Relaxed structures from a DFT study of S on As's site next to a vacancy of Ga in GaAs (F-43m)

They can include metastable forms and reference structures, such as a clean host or a free molecule. Learned potentials proposed many of the starting structures, and made any amorphous part.

A periodic cell (As127Ga127S, net moment 2 μB), relaxed in HSE06:
255
Lattice="-11.3671 11.3671 11.3671 11.3671 -11.3671 11.3671 11.3671 11.3671 -11.3671" pbc="T T T"
Ga 11.365 8.533 -8.535
As 12.786 7.11 -7.111
As 9.935 9.936 -7.104
As 7.104 12.785 -7.104
Ga 8.507 8.507 -5.682
Ga 5.682 11.363 -5.683
Ga 11.36 11.361 -5.683
Ga 8.524 14.206 -5.682
As 12.786 4.263 -4.262
As 9.944 7.102 -4.262
As 15.627 7.104 -4.265
As 7.088 9.93 -4.259
As 12.786 9.945 -4.264
As 4.266 12.788 -4.26
As 9.941 12.781 -4.26
Ga 17.05 2.841 -2.842
Ga 8.521 5.679 -2.846
Ga 14.207 5.684 -2.841
Ga 5.658 8.497 -2.848
Ga 11.365 8.526 -2.84
Ga 2.842 11.368 -2.842
Ga 8.518 11.357 -2.84
Ga 5.689 14.209 -2.835
Ga 2.846 17.052 -2.84
As 4.228 4.253 -1.464
As 12.786 1.414 -1.415
As 18.476 1.421 -1.423
As 9.944 4.263 -1.423
As 15.627 4.26 -1.421
As 7.099 7.099 -1.426
As 12.787 7.107 -1.418
As 4.262 9.942 -1.423
As 9.946 9.947 -1.416
As 1.423 12.79 -1.421
As 7.114 12.788 -1.41
As 4.269 15.632 -1.415
As 1.421 18.474 -1.423
Ga 11.365 -0.01 0.008
Ga 2.838 2.845 -0.006
Ga 8.508 2.843 -0.018
Ga 14.207 2.839 0.001
Ga 19.889 2.841 0.004
Ga -0.01 5.693 0.019
Ga 5.658 5.678 -0.028
Ga 11.365 5.685 0.001
Ga 17.044 5.682 0.003
Ga 2.843 8.529 0.004
Ga 8.521 8.524 -0.001
Ga 0.002 11.374 0.003
Ga 5.687 11.365 0
Ga 2.845 14.21 0.001
Ga -0.001 17.052 0.001
As 1.418 -1.405 1.404
As 12.785 -1.438 1.437
As -1.418 1.421 1.417
As 4.26 1.424 1.415
As 9.935 1.421 1.411
As 15.63 1.418 1.421
As 1.42 4.263 1.422
As 7.088 4.266 1.404
As 12.786 4.262 1.42
As -1.428 7.111 1.433
As 4.262 7.102 1.417
As 9.946 7.109 1.421
As 15.627 7.102 1.422
As 1.42 9.948 1.423
As 7.11 9.949 1.424
As -1.418 12.79 1.422
As 4.266 12.788 1.421
As 1.422 15.631 1.42
Ga 2.841 0.002 2.837
Ga 8.525 -0.002 2.839
Ga 14.209 -0.004 2.844
Ga 19.892 -0.004 2.84
Ga 0 2.841 2.843
Ga 5.682 2.842 2.837
Ga 11.36 2.842 2.836
Ga 17.049 2.84 2.844
Ga -2.844 5.682 2.848
Ga 2.842 5.683 2.843
Ga 8.518 5.686 2.832
Ga 14.206 5.684 2.843
Ga 0.002 8.528 2.848
Ga 5.687 8.525 2.84
Ga 11.37 8.534 2.845
Ga -2.838 11.365 2.84
Ga 2.844 11.369 2.844
Ga 8.538 11.372 2.847
Ga 0 14.212 2.843
Ga 5.688 14.209 2.844
Ga 2.842 17.057 2.836
As 7.109 -4.265 4.263
As 4.263 -1.421 4.26
As 9.949 -1.425 4.263
As 15.627 -1.427 4.266
As 1.419 1.418 4.263
As 7.104 1.421 4.26
As 12.786 1.421 4.26
As -1.421 4.26 4.265
As 4.266 4.265 4.263
As 9.941 4.265 4.256
As 15.629 4.263 4.264
As -4.263 7.102 4.265
As 1.423 7.104 4.265
As 7.114 7.115 4.263
As 12.788 7.107 4.263
As -1.419 9.947 4.265
As 4.266 9.946 4.263
As 9.975 9.975 4.27
As 1.421 12.789 4.264
As 7.11 12.791 4.266
As -1.423 15.63 4.263
As 4.262 15.632 4.26
Ga 5.683 -5.683 5.683
Ga 2.84 -2.841 5.681
Ga 8.522 -2.838 5.683
Ga 14.205 -2.848 5.687
Ga 5.682 0.002 5.681
Ga 11.367 0.001 5.683
Ga 2.841 2.843 5.684
Ga 8.524 2.843 5.681
Ga 14.208 2.842 5.685
Ga -5.685 5.684 5.687
Ga -0.001 5.684 5.685
Ga 5.689 5.69 5.684
Ga 11.366 5.685 5.68
Ga -2.846 8.53 5.683
Ga 2.845 8.526 5.685
Ga 8.543 8.543 5.685
Ga 0 11.368 5.687
Ga 5.688 11.369 5.684
Ga -2.849 14.202 5.677
Ga 2.841 14.21 5.685
Ga -0.002 17.052 5.68
Ga 11.371 -5.687 5.762
As 7.104 -7.104 7.105
As 15.595 -4.305 7.095
As 9.933 -4.249 7.129
As 7.102 -1.419 7.105
As 12.787 -1.42 7.105
As 4.262 1.422 7.105
As 9.947 1.423 7.102
As -4.262 4.261 7.106
As 1.42 4.263 7.106
As 7.106 4.265 7.103
As 12.787 4.265 7.105
As -7.105 7.106 7.105
As -1.423 7.107 7.106
As 4.269 7.11 7.106
As 9.948 7.107 7.105
As 1.422 9.945 7.106
As -4.27 9.954 7.1
As 7.121 9.963 7.107
As -1.423 12.788 7.105
As 4.262 12.785 7.107
As -4.266 15.625 7.1
S 12.723 -7.039 7.17
Ga 11.371 -8.447 8.522
Ga 8.506 -5.674 8.535
Ga 14.13 -5.687 8.522
Ga 5.677 -2.839 8.524
Ga 11.357 -2.823 8.535
Ga 2.838 0.001 8.526
Ga 8.523 0.006 8.524
Ga -0.001 2.838 8.527
Ga 5.683 2.845 8.526
Ga 11.366 2.843 8.526
Ga -2.842 5.685 8.527
Ga 2.846 5.685 8.527
Ga 8.525 5.686 8.527
Ga -5.686 8.534 8.522
Ga -0.001 8.526 8.527
Ga 5.694 8.533 8.527
Ga 11.372 8.53 8.521
Ga -2.851 11.37 8.522
Ga 2.842 11.361 8.532
Ga 8.554 11.392 8.52
Ga -5.736 14.191 8.453
Ga -0.002 14.205 8.527
As 4.26 -1.42 9.944
As 1.421 1.421 9.948
As 7.104 1.423 9.944
As -1.419 4.263 9.949
As 4.262 4.263 9.948
As 9.944 4.264 9.949
As -4.263 7.108 9.947
As 1.421 7.102 9.949
As -1.425 9.947 9.947
As -7.112 9.975 9.918
As 9.951 9.952 9.941
As -4.291 12.795 9.918
As 9.933 -7.08 9.96
As 7.092 -4.256 9.953
As 12.764 -4.249 9.96
As 9.939 -1.409 9.953
As 7.104 7.105 9.95
As 4.262 9.936 9.957
Ga -8.526 8.543 11.349
Ga 2.842 -2.837 11.372
Ga 8.522 -2.838 11.371
Ga 0.003 0.003 11.376
Ga 5.685 -0.001 11.363
Ga -2.824 2.843 11.385
Ga 2.848 2.835 11.375
Ga 8.521 2.841 11.372
Ga -5.673 5.685 11.375
Ga 0.005 5.679 11.372
Ga 5.681 5.68 11.376
Ga -2.84 8.524 11.371
Ga 2.841 8.507 11.385
Ga 8.527 8.529 11.366
Ga -5.688 11.371 11.354
Ga 5.686 11.364 11.367
As 7.102 -7.104 12.79
As 1.425 -1.413 12.796
As 7.105 -1.421 12.788
As -1.393 1.428 12.817
As 4.273 1.411 12.783
As -4.246 4.265 12.804
As 1.425 4.258 12.792
As 7.097 4.258 12.796
As -7.105 7.115 12.778
As -1.416 7.099 12.794
As 4.255 7.076 12.817
As 9.942 7.105 12.789
As -4.266 9.949 12.782
As 7.101 9.94 12.791
Ga 5.685 -2.846 14.208
Ga 2.842 0.022 14.231
Ga 5.662 2.841 14.231
Ga -2.813 5.678 14.234
Ga 8.516 5.68 14.211
Ga -5.681 8.525 14.206
Ga 0.006 8.497 14.234
Ga 5.679 8.512 14.213
Ga 0.074 2.823 14.262
Ga 2.86 5.61 14.261
As 4.273 -1.426 15.62
As 7.11 1.411 15.62
As 7.075 7.076 15.637
As 1.567 1.496 15.705
As 4.188 4.118 15.704
As -1.378 4.253 15.664
As 1.431 7.061 15.664
Ga 2.848 -2.834 17.044
Ga 5.662 0.022 17.05
Ga 0.074 0.053 17.032
Ga 5.631 5.61 17.033
Ga -2.835 2.845 17.054
As 4.189 1.495 18.328
As 1.425 -1.417 18.467
As -1.378 1.455 18.462
Ga 2.859 0.052 19.819
As 1.431 1.455 21.27
Ga 0.006 0.025 22.706

A periodic cell (As127Ga127S, charge -2), relaxed in HSE06:
255
Lattice="-11.3671 11.3671 11.3671 11.3671 -11.3671 11.3671 11.3671 11.3671 -11.3671" pbc="T T T"
Ga 11.364 8.524 -8.523
As 12.788 7.105 -7.103
As 9.939 9.942 -7.102
As 7.103 12.786 -7.104
Ga 11.364 5.685 -5.683
Ga 8.509 8.514 -5.686
Ga 11.358 11.369 -5.674
Ga 8.527 14.203 -5.675
As 12.79 4.269 -4.258
As 9.943 7.105 -4.262
As 7.098 9.942 -4.265
As 4.263 12.786 -4.261
Ga 17.059 2.853 -2.854
Ga 5.672 8.514 -2.853
Ga 11.369 2.844 -2.841
Ga 8.516 5.683 -2.848
Ga 14.206 5.699 -2.83
Ga 11.356 8.537 -2.833
Ga 8.517 11.363 -2.831
Ga 5.694 14.197 -2.83
Ga 2.848 17.041 -2.834
As 4.254 4.261 -1.431
As 9.944 4.266 -1.422
As 15.629 4.265 -1.422
As 7.1 7.103 -1.425
As 12.786 7.125 -1.405
As 4.26 9.942 -1.427
As 9.95 9.957 -1.412
As 1.421 12.786 -1.422
As 7.118 12.795 -1.407
As 4.271 15.627 -1.414
As 1.423 18.47 -1.42
Ga 5.691 -0.007 0.009
Ga 2.841 2.839 -0.003
Ga 8.526 2.842 0.001
Ga 14.209 2.844 -0.001
Ga 5.677 5.682 -0.008
Ga 11.362 5.695 0.003
Ga 2.838 8.514 -0.016
Ga 8.518 8.541 -0.007
Ga 5.694 11.363 -0.008
Ga 2.849 14.203 0.002
Ga -0.001 17.049 0.001
Ga 11.258 11.465 0.063
Ga 8.601 14.128 0.076
As 1.421 -1.422 1.422
As 4.263 1.42 1.422
As 9.946 1.417 1.421
As 15.633 1.418 1.414
As 1.419 4.263 1.418
As 7.103 4.266 1.419
As 12.786 4.265 1.42
As 4.262 7.105 1.419
As 9.945 7.119 1.421
As 1.422 9.942 1.414
As 7.112 9.956 1.425
As 4.273 12.789 1.42
As 1.424 15.629 1.421
Ga 8.587 11.464 2.733
Ga 2.841 0 2.848
Ga 8.526 -0.009 2.847
Ga 14.206 -0.009 2.833
Ga 19.89 -0.001 2.839
Ga -0.001 2.842 2.843
Ga 5.684 2.844 2.844
Ga 11.366 2.84 2.842
Ga 17.051 2.839 2.839
Ga -2.841 5.682 2.842
Ga 2.842 5.685 2.84
Ga 8.528 5.694 2.838
Ga 14.208 5.686 2.844
Ga 0.002 8.524 2.839
Ga 5.691 8.537 2.831
Ga 11.369 8.549 2.845
Ga -2.845 11.367 2.844
Ga 2.85 11.369 2.833
Ga 0.001 14.209 2.842
Ga 5.716 14.212 2.838
Ga 2.85 17.048 2.847
Ga 5.695 -2.854 2.854
As 9.96 10.004 4.23
As 4.263 -1.423 4.264
As 9.945 -1.432 4.261
As 15.622 -1.429 4.26
As 1.419 1.422 4.267
As 7.103 1.42 4.264
As 12.786 1.416 4.261
As -1.421 4.262 4.266
As 4.266 4.269 4.265
As 9.945 4.265 4.261
As 15.63 4.261 4.263
As -4.263 7.103 4.265
As 1.422 7.105 4.263
As 7.119 7.125 4.261
As 12.786 7.108 4.262
As -1.42 9.945 4.263
As 4.27 9.953 4.26
As 1.425 12.789 4.261
As 7.139 12.798 4.251
As -1.424 15.63 4.261
As 4.273 15.63 4.261
Ga 5.694 -5.676 5.687
Ga 8.517 -2.853 5.687
Ga 14.181 -2.868 5.656
Ga 2.837 -2.835 5.692
Ga 5.676 0.004 5.692
Ga 11.358 -0.009 5.682
Ga 17.043 -0.008 5.679
Ga 8.523 2.844 5.684
Ga 14.208 2.836 5.683
Ga 2.839 2.85 5.693
Ga -5.676 5.674 5.69
Ga 0.005 5.681 5.692
Ga 5.694 5.699 5.681
Ga 11.369 5.686 5.683
Ga -2.833 8.517 5.69
Ga 2.849 8.532 5.679
Ga 14.216 8.514 5.691
Ga 8.557 8.568 5.664
Ga -5.673 11.359 5.691
Ga 0.005 11.367 5.683
Ga 5.709 11.394 5.656
Ga -2.845 14.206 5.683
Ga 2.85 14.217 5.682
As 4.26 -4.257 7.108
As 9.951 -4.272 7.093
As 15.616 -4.272 7.091
As 1.418 -1.414 7.112
As 7.098 -1.419 7.108
As 12.785 -1.429 7.097
As -1.422 1.422 7.115
As 4.255 1.423 7.112
As 9.939 1.418 7.109
As -4.257 4.26 7.113
As 1.419 4.263 7.116
As 7.103 4.265 7.105
As 12.788 4.261 7.105
As -7.098 7.096 7.112
As -1.419 7.098 7.114
As 4.266 7.11 7.102
As 9.947 7.114 7.096
As -4.255 9.939 7.112
As 1.422 9.945 7.106
As 7.112 9.959 7.091
As -7.102 12.774 7.108
As -1.42 12.787 7.105
As 4.27 12.79 7.097
As -4.273 15.628 7.096
Ga 8.518 -5.677 8.509
Ga 14.189 -5.716 8.483
Ga 11.355 -2.851 8.513
Ga 5.672 -2.831 8.536
Ga 8.509 0.002 8.537
Ga 14.204 -0.008 8.518
Ga 11.364 2.839 8.526
Ga 5.671 2.853 8.534
Ga 2.845 5.691 8.536
Ga 8.525 5.692 8.519
Ga -5.672 8.512 8.538
Ga 0.011 8.513 8.537
Ga 5.694 8.536 8.514
Ga 11.37 8.526 8.524
Ga -8.519 11.359 8.536
Ga -2.833 11.36 8.533
Ga 2.849 11.371 8.518
Ga 8.557 11.386 8.482
Ga -5.685 14.206 8.524
Ga 2.814 0.027 8.551
Ga -0.005 2.845 8.559
Ga -2.82 5.661 8.553
As 9.946 -7.105 9.931
As 7.1 -4.259 9.946
As 12.786 -4.278 9.925
As 9.943 -1.421 9.946
As 9.942 4.264 9.945
As 7.105 7.108 9.942
As 4.266 9.948 9.941
As 9.947 9.954 9.936
As -4.262 12.785 9.947
As 1.422 12.787 9.945
As 7.119 12.789 9.925
As 4.249 -1.408 9.955
As 1.41 1.431 9.981
As 7.083 1.422 9.962
As -1.416 4.257 9.983
As 4.251 4.257 9.955
As -4.254 7.095 9.955
As 1.412 7.09 9.96
As -7.098 9.939 9.954
As -1.419 9.937 9.953
Ga 8.528 -8.522 11.356
Ga 5.677 -5.675 11.368
Ga 11.363 -5.687 11.356
Ga 2.822 -2.799 11.4
Ga 8.516 -2.836 11.368
Ga 5.64 0.019 11.4
Ga 11.364 -0.001 11.366
Ga 8.513 2.845 11.37
Ga 2.743 2.95 11.43
Ga 0.079 5.607 11.444
Ga -5.656 5.661 11.39
Ga 5.667 5.69 11.36
Ga -8.519 8.517 11.376
Ga -2.82 8.497 11.39
Ga 2.845 8.514 11.359
Ga 8.525 8.531 11.359
Ga -11.365 11.367 11.364
Ga 0.005 11.358 11.369
Ga 5.694 11.37 11.351
As 9.945 -9.945 12.785
As 7.103 -7.103 12.784
As 4.254 -4.253 12.79
As 9.944 -4.262 12.784
As 1.388 -1.363 12.803
As 7.094 -1.413 12.79
As 9.943 1.422 12.788
As 4.204 1.453 12.803
As -4.226 4.257 12.793
As 7.089 4.262 12.788
As -7.096 7.098 12.79
As -1.416 7.067 12.793
As 4.251 7.095 12.793
As 9.942 7.105 12.786
As -4.257 9.937 12.79
As 1.419 9.935 12.787
As 7.103 9.946 12.786
As -1.259 1.594 12.951
As 1.246 4.099 12.951
Ga 2.743 5.62 14.1
Ga 5.682 -2.841 14.212
Ga 5.659 2.838 14.212
Ga 8.513 5.68 14.205
Ga -0.005 8.492 14.205
Ga 5.671 8.516 14.198
Ga 2.823 0.017 14.264
Ga -2.765 5.605 14.288
As -1.256 4.098 15.454
As 4.265 -1.424 15.643
As 7.1 1.422 15.629
As 4.204 4.248 15.597
As -4.249 7.089 15.621
As 1.41 7.069 15.619
As 7.083 7.089 15.628
S 1.49 1.352 15.699
Ga 0.056 0.018 17.032
Ga 2.824 2.786 17.034
Ga -2.779 2.95 16.951
Ga -0.109 5.62 16.952
Ga 5.64 5.651 17.031
As -1.407 1.453 18.413
As 1.388 4.248 18.414
As 1.434 -1.424 18.475
As -4.254 4.257 18.46
Ga 0.002 2.838 19.868
As 1.419 1.422 21.309

A periodic cell (As127Ga127S, charge -1, net moment 1 μB), relaxed in DD-r2SCAN (8.6% exact exchange):
255
Lattice="-11.3151 11.3151 11.3151 11.3151 -11.3151 11.3151 11.3151 11.3151 -11.3151" pbc="T T T"
Ga 11.31 8.488 -8.484
Ga 8.487 11.315 -8.487
As 12.728 7.077 -7.068
As 9.895 9.898 -7.068
As 7.074 12.73 -7.07
Ga 11.312 5.664 -5.652
Ga 8.475 8.477 -5.657
Ga 5.657 11.313 -5.657
Ga 11.308 11.317 -5.647
As 12.73 4.251 -4.238
As 9.901 7.081 -4.234
As 7.071 9.899 -4.242
As 4.246 12.729 -4.241
As 4.251 18.376 -4.237
Ga 11.316 2.831 -2.827
Ga 8.481 5.658 -2.833
Ga 14.142 5.671 -2.819
Ga 5.653 8.479 -2.835
Ga 11.305 8.509 -2.807
Ga 8.483 11.312 -2.814
Ga 5.669 14.135 -2.818
Ga 2.83 16.964 -2.826
As 7.073 1.413 -1.415
As 12.73 1.414 -1.415
As 4.24 4.24 -1.422
As 9.9 4.247 -1.415
As 15.564 4.245 -1.422
As 7.071 7.071 -1.417
As 12.73 7.092 -1.398
As 4.241 9.897 -1.419
As 9.908 9.929 -1.383
As 1.414 12.728 -1.415
As 7.083 12.735 -1.401
As 4.244 15.554 -1.414
As 1.415 18.385 -1.415
Ga 5.66 -0.001 0.004
Ga 2.827 2.828 -0.003
Ga 8.487 2.83 0
Ga 14.148 2.828 -0.004
Ga 5.655 5.658 -0.006
Ga 11.313 5.665 0.003
Ga 2.828 8.476 -0.013
Ga 8.482 8.498 -0.005
Ga 5.667 11.31 -0.007
Ga 2.833 14.14 0.002
Ga -0.002 16.972 0
Ga 5.664 16.963 0.003
Ga 2.829 19.798 0.004
Ga 8.556 14.066 0.067
As 1.412 -1.414 1.415
As 7.074 -1.415 1.414
As 18.39 -1.413 1.412
As -1.414 1.416 1.413
As 4.242 1.416 1.415
As 9.9 1.413 1.414
As 15.564 1.412 1.407
As 1.412 4.242 1.413
As 7.071 4.245 1.414
As 12.731 4.244 1.412
As 4.241 7.068 1.412
As 9.901 7.081 1.414
As 1.416 9.894 1.407
As 7.072 9.899 1.416
As 4.249 12.728 1.413
As 7.078 15.545 1.392
As 1.415 15.558 1.414
As 4.243 18.384 1.414
Ga 8.536 11.381 2.724
Ga 5.658 -2.83 2.828
Ga 2.826 0.002 2.832
Ga 8.483 0 2.832
Ga 14.144 -0.005 2.822
Ga 0 2.828 2.831
Ga 5.656 2.833 2.831
Ga 11.315 2.828 2.829
Ga 16.975 2.826 2.827
Ga -2.827 5.655 2.829
Ga 2.828 5.656 2.829
Ga 8.488 5.665 2.826
Ga 14.146 5.657 2.829
Ga 0.002 8.483 2.827
Ga 5.661 8.489 2.822
Ga 11.318 8.5 2.832
Ga -2.829 11.312 2.829
Ga 2.833 11.314 2.822
Ga 0 14.144 2.829
Ga 5.671 14.15 2.825
Ga 2.828 16.975 2.832
As 4.242 -1.414 4.247
As 9.9 -1.415 4.241
As 15.56 -1.414 4.24
As 1.413 1.415 4.249
As 7.067 1.416 4.247
As 12.729 1.412 4.242
As -1.414 4.242 4.247
As 4.245 4.248 4.248
As 9.897 4.243 4.243
As 15.561 4.241 4.243
As -4.242 7.07 4.245
As 1.413 7.069 4.245
As 7.085 7.086 4.243
As 12.73 7.071 4.241
As -1.413 9.897 4.243
As 4.242 9.898 4.24
As 9.914 9.946 4.213
As -4.243 12.728 4.241
As 1.416 12.729 4.242
As 7.077 12.708 4.217
As -1.415 15.561 4.243
As 4.243 15.558 4.241
Ga 14.136 -2.835 5.642
Ga 8.515 8.518 5.641
Ga 5.663 11.322 5.642
Ga 2.824 -2.821 5.667
Ga 8.487 -2.834 5.651
Ga 5.649 0.004 5.667
Ga 11.309 -0.001 5.658
Ga -2.825 2.823 5.667
Ga 2.826 2.835 5.668
Ga 8.479 2.832 5.663
Ga 14.145 2.824 5.658
Ga -5.648 5.647 5.663
Ga 0.005 5.653 5.667
Ga 5.666 5.669 5.658
Ga 11.317 5.657 5.655
Ga -2.819 8.476 5.663
Ga 2.831 8.486 5.658
Ga 14.154 8.469 5.663
Ga -5.64 11.304 5.663
Ga 0.004 11.313 5.658
Ga -2.829 14.142 5.655
Ga 2.829 14.149 5.658
As 9.909 -4.262 7.046
As 4.245 -4.241 7.073
As 15.553 -4.249 7.06
As 1.412 -1.405 7.086
As 7.069 -1.417 7.073
As 12.729 -1.416 7.066
As -1.413 1.415 7.085
As 4.233 1.416 7.086
As 9.893 1.413 7.077
As -4.236 4.24 7.082
As 1.413 4.242 7.085
As 7.062 4.242 7.081
As 12.728 4.24 7.071
As -1.412 7.064 7.081
As 4.244 7.072 7.073
As 9.901 7.076 7.064
As -4.233 9.892 7.078
As 1.414 9.897 7.074
As 7.077 9.905 7.06
As -7.061 12.711 7.075
As -1.412 12.731 7.071
As 4.244 12.729 7.066
As -4.248 15.557 7.064
Ga 8.49 -5.662 8.468
Ga 14.141 -5.682 8.454
Ga 5.649 -2.821 8.494
Ga 11.315 -2.839 8.471
Ga 2.802 0.026 8.52
Ga 8.472 0.002 8.496
Ga 14.143 -0.003 8.483
Ga -0.006 2.834 8.518
Ga 5.634 2.838 8.509
Ga 11.312 2.827 8.488
Ga -2.809 5.637 8.512
Ga 2.831 5.66 8.501
Ga 8.485 5.662 8.482
Ga -5.649 8.477 8.492
Ga 0.008 8.475 8.497
Ga 5.664 8.49 8.48
Ga 11.315 8.483 8.483
Ga -8.478 11.306 8.493
Ga -2.821 11.313 8.489
Ga 2.832 11.315 8.483
Ga 8.51 11.318 8.454
Ga -5.655 14.143 8.483
Ga 5.667 14.143 8.471
As 9.902 -7.074 9.89
As 12.73 -4.26 9.881
As 7.073 -4.245 9.892
As 4.232 -1.404 9.911
As 9.899 -1.421 9.893
As 1.397 1.432 9.948
As 7.051 1.413 9.917
As -1.411 4.239 9.938
As 4.214 4.235 9.932
As 9.897 4.244 9.9
As -4.239 7.067 9.904
As 1.408 7.06 9.914
As 7.072 7.072 9.898
As -7.066 9.894 9.907
As -1.411 9.9 9.901
As 4.247 9.902 9.896
As 9.904 9.903 9.893
As 7.088 12.728 9.881
Ga 11.316 -11.314 11.312
Ga 8.488 -8.486 11.308
Ga 5.655 -5.653 11.312
Ga 11.314 -5.66 11.308
Ga 2.811 -2.79 11.347
Ga 8.481 -2.827 11.312
Ga 5.618 0.017 11.347
Ga 11.315 -0.005 11.311
Ga 8.478 2.83 11.318
Ga 5.646 5.661 11.31
Ga -2.82 8.48 11.318
Ga 2.833 8.476 11.308
Ga 8.486 8.488 11.309
Ga 0.004 11.31 11.317
Ga 5.667 11.315 11.302
Ga -0.092 0.112 11.409
Ga 2.716 2.92 11.409
Ga 0.077 5.587 11.382
As 7.072 -7.071 12.726
As 4.238 -4.235 12.729
As 9.899 -4.244 12.726
As 7.063 -1.409 12.729
As 9.899 1.412 12.727
As 7.062 4.242 12.73
As -1.401 7.065 12.707
As 4.244 7.072 12.731
As 9.898 7.073 12.729
As 1.416 9.894 12.728
As 1.385 -1.36 12.754
As 4.188 1.443 12.754
As -1.291 1.597 12.923
As 1.231 4.119 12.923
Ga 2.762 5.607 14.039
Ga 5.658 -2.83 14.145
Ga 5.643 2.826 14.147
Ga -2.819 5.647 14.11
Ga 8.478 5.655 14.141
Ga -0.006 8.472 14.141
Ga 5.654 8.482 14.137
Ga 2.815 0.013 14.205
As -1.404 4.232 15.498
As 4.197 4.229 15.528
As 1.435 7.066 15.532
As 4.249 -1.421 15.574
S 1.471 1.357 15.621
As -4.237 7.065 15.55
As 7.057 7.059 15.558
Ga 0.065 -0.002 16.948
Ga -2.807 2.817 16.908
Ga 2.83 2.763 16.948
Ga 0.011 5.635 16.908
Ga 5.625 5.628 16.956
Ga -5.653 5.656 16.967
As -1.381 1.417 18.342
As 1.411 4.209 18.342
As 1.432 -1.426 18.39
As -4.225 4.234 18.362
Ga 0.001 2.827 19.786
As 1.415 1.414 21.209
